First-principles data

Substitutional Mg on the In site (Mg(In)) in indium gallium zinc oxide (ZnInGaO₄) (space group R3m, No. 160) (single-mode RTA at T = 300 K, ordered approximant, net defect charge -1 e, 1×10²⁶ defects/m³, e-ph scattering omitted) was studied in PBEsol (partly with r2SCAN force constants) + T-matrix and Boltzmann transport (remark: the same calculation in r2SCAN missed its lab check on dopants that give free carriers; the defect's scattering is probably a little low; the real, disordered material conducts heat much less well), where its frequency below which phonons carry 50% of the heat equals 1.6 THz and its phonon mean free path at 50% cumulative thermal conductivity equals 210 nm. The reaction Si-O + NH3 → Si-NH2 + H-O of one molecule with one Si-O bond in SiO₂ in the amorphous state (at the bond with the lowest-energy activated complex found) was studied in r2SCAN+rVV10 (remark: barely checked against measurements; a learned potential made the glass; probably about 0.2 eV too low, to judge by coupled cluster on molecules), where its activation energy E_a from the lowest-energy pre-reaction state at the bond equals 0.53 eV.